TbS2 in P4/nmm / the free ion's multiplets / free-ion μ_eff of the f ion at 300 K 9.7 μ_B
CuNpTe2 in P21/c / the free ion's multiplets / free-ion μ_eff of the f ion at 300 K 2.9 μ_B
Sm2PdAs2 in P63/mmc / the free ion's multiplets / free-ion μ_eff of the f ion at 300 K 1.6 μ_B
SmAl3(BO3)4 in R32 / the free ion's multiplets / free-ion μ_eff of the f ion at 300 K 1.6 μ_B